near-interface W_Ga plus H in an a-SiO2/a-InGaZnO4 stack, z = 0.3 Å into amorphous InGaZnO4, with z = 0 at interface 1; DFT-r2SCAN (remark: one site in one model; the passivant doesn't stay bonded at the defect; an unsure charge correction; its depth differs with its charge; not checked against measurements); binding energy of H relative to interstitial H at 6.0 Å into the amorphous InGaZnO4, positive for bound, EF at the a-InGaZnO4 VBM 0.02 eV; energy to release H to an interstitial site 6.0 Å into amorphous InGaZnO4, Fermi level at mid-gap of amorphous InGaZnO4 0.02 eV